{"compound": "triclinic V2MoSe6", "space_group": "P-1", "system": "ordered, space group P-1", "method": "PET-MAD-S 1.6 (machine-learned potential)", "remark": "doubtful: it includes the strain energy of another functional's geometry", "energy relative to the C2/m order [meV/atom]": 21.46}
{"compound": "triclinic Ca2MgTl4Al2", "space_group": "P-1", "system": "ordered, space group P-1, 33% unlike pairs", "method": "BEEF-vdW", "remark": "doubtful: it includes the strain energy of another functional's geometry", "energy relative to the C2/m order [meV/atom]": 21.66}
{"compound": "Pb2Cd2SnSe5", "space_group": "P-1", "system": "P-1 order with 50% unlike pairs", "method": "HSE", "remark": "doubtful: it includes the strain energy of another functional's geometry", "energy relative to the C2/m order [meV/atom]": -7.416}
{"compound": "triclinic RuTeCl", "space_group": "P-1", "system": "ordered, space group P-1, 54% unlike pairs", "method": "rev-vdW-DF2", "remark": "doubtful: two programs disagree under rev-vdW-DF2", "energy relative to the C2/m order [meV/atom]": -26.55}
{"compound": "triclinic Co2PdSe4", "space_group": "P1", "system": "ordered, space group Cm", "method": "MACE-MPA-0 (machine-learned potential)", "energy relative to the C2/m order [meV/atom]": 31.03}
{"compound": "triclinic WOBr2I2", "space_group": "P-1", "system": "ordered, space group P-1, 71% unlike pairs", "method": "MACE-MPA-0 (machine-learned potential)", "remark": "doubtful: it includes the strain energy of another functional's geometry", "energy relative to the C2/m order [meV/atom]": -9.806}
{"compound": "triclinic TaNb2MoC4", "space_group": "P1", "system": "ordered, space group Cm", "method": "HSE", "remark": "doubtful: it includes the strain energy of another functional's geometry", "energy relative to the C2/m order [meV/atom]": -5.542}
{"compound": "Cr2VNb2N5", "space_group": "P1", "system": "Cm order", "method": "HSE", "remark": "doubtful: it includes the strain energy of another functional's geometry", "energy relative to the C2/m order [meV/atom]": 9.738}
{"compound": "triclinic ZrICl", "space_group": "P1", "system": "ordered, space group P1", "method": "SOGGA11-X", "remark": "doubtful: it includes the strain energy of another functional's geometry", "energy relative to the C2/m order [meV/atom]": 43.14}
{"compound": "triclinic FePt3Ni2", "space_group": "P1", "system": "ordered, space group Cm", "method": "EAM (force field)", "energy relative to the C2/m order [meV/atom]": -1.786}
{"compound": "monoclinic ZrSeTe", "space_group": "P2_1/m", "method": "vdW-DF2", "remark": "doubtful: it includes the strain energy of another functional's geometry", "energy relative to the C2/m order [meV/atom]": 5.262}
{"compound": "Mg2ZnCdO4", "space_group": "P1", "system": "Cm order", "method": "SevenNet-0 (machine-learned potential)", "energy relative to the C2/m order [meV/atom]": 0.313}
{"compound": "triclinic Co9AgCu2", "space_group": "P-1", "system": "ordered, space group P-1, 67% unlike pairs", "method": "r²SCAN", "remark": "doubtful: it includes the strain energy of another functional's geometry", "energy relative to the C2/m order [meV/atom]": 2.399}
{"compound": "triclinic WSn2S4Se2", "space_group": "P1", "system": "ordered, space group P1", "method": "PET-OMat-S (machine-learned potential)", "remark": "doubtful: it includes the strain energy of another functional's geometry", "energy relative to the C2/m order [meV/atom]": -51.82}
{"compound": "triclinic HfSnSe4", "space_group": "P-1", "system": "ordered, space group P-1, 50% unlike pairs", "method": "SG4", "remark": "doubtful: it includes the strain energy of another functional's geometry", "energy relative to the C2/m order [meV/atom]": -16.92}
{"compound": "monoclinic HfTiSe4", "space_group": "C2/c", "method": "HSEsol", "remark": "doubtful: it includes the strain energy of another functional's geometry", "energy relative to the C2/m order [meV/atom]": 0.166}
{"compound": "triclinic Co2Cu2Ni", "space_group": "P1", "method": "optPBE-vdW", "remark": "doubtful: it includes the strain energy of another functional's geometry", "energy relative to the C2/m order [meV/atom]": 3.031}
{"compound": "triclinic KAgHgS2", "space_group": "P1", "method": "HSE", "remark": "doubtful: it includes the strain energy of another functional's geometry", "energy relative to the C2/m order [meV/atom]": 5.502}
{"compound": "triclinic Li2SnI4", "space_group": "P1", "system": "ordered, space group P1, 62% unlike pairs", "method": "HSE", "remark": "doubtful: it includes the strain energy of another functional's geometry", "energy relative to the C2/m order [meV/atom]": -2.894}
{"compound": "triclinic Y2Ag2MgGa2", "space_group": "P1", "system": "ordered, space group P1", "method": "HSE", "remark": "doubtful: it includes the strain energy of another functional's geometry", "energy relative to the C2/m order [meV/atom]": 39.30}
{"compound": "triclinic Hf3PtSe8", "space_group": "P-1", "system": "ordered, space group P-1", "method": "rev-vdW-DF2", "energy relative to the C2/m order [meV/atom]": 24.50}
{"compound": "monoclinic SnGe3P4", "space_group": "Pm", "method": "r2SCAN+D3(BJ)", "energy relative to the C2/m order [meV/atom]": 4.572}
{"compound": "tetragonal SrCaSe4", "space_group": "P4/mmm", "method": "HSE", "remark": "doubtful: it includes the strain energy of another functional's geometry", "energy relative to the C2/m order [meV/atom]": 5.843}
{"compound": "triclinic GaNbO4 (gallium orthoniobate)", "space_group": "P1", "system": "ordered, space group P1, 59% unlike pairs", "method": "GGA-PBEsol", "remark": "doubtful: it relaxed to a cell whose proportions differ from the given one's by over 8%", "energy relative to the C2/m order [meV/atom]": 86.93}
{"compound": "monoclinic CdClI", "space_group": "Cm", "system": "ordered, space group Cm, 50% unlike pairs", "method": "HSE06+D3", "energy relative to the C2/m order [meV/atom]": 32.13}
{"compound": "PbMgSe2", "space_group": "P4/mmm", "system": "P-1 order with 67% unlike pairs", "method": "r²SCAN", "energy relative to the C2/m order [meV/atom]": 76.72}
{"compound": "triclinic CuAgN2C2O2", "space_group": "P-1", "system": "ordered, space group P-1, 0% unlike pairs", "method": "r2SCAN+D3(BJ)", "remark": "doubtful", "energy relative to the C2/m order [meV/atom]": 59.61}
{"compound": "monoclinic PbHgTe2", "space_group": "C2", "method": "r²SCAN", "energy relative to the C2/m order [meV/atom]": -1.121}
{"compound": "triclinic MgY2Zn2Cd2", "space_group": "P-1", "system": "ordered, space group P-1, 43% unlike pairs", "method": "SG4", "remark": "doubtful: it includes the strain energy of another functional's geometry", "energy relative to the C2/m order [meV/atom]": 17.59}
{"compound": "triclinic W2Rh2CoAl5", "space_group": "P1", "system": "ordered, space group Cm", "method": "r2SCAN+rVV10", "remark": "doubtful: it includes the strain energy of another functional's geometry", "energy relative to the C2/m order [meV/atom]": 2.736}
{"compound": "triclinic Sb4As2SeS2", "space_group": "P1", "system": "ordered, space group Cm", "method": "MS-B86bl", "remark": "doubtful: it includes the strain energy of another functional's geometry", "energy relative to the C2/m order [meV/atom]": -2.258}
{"compound": "SnGeSe2", "space_group": "Pmmm", "method": "SCAN", "remark": "doubtful: it includes the strain energy of another functional's geometry", "energy relative to the C2/m order [meV/atom]": 21.51}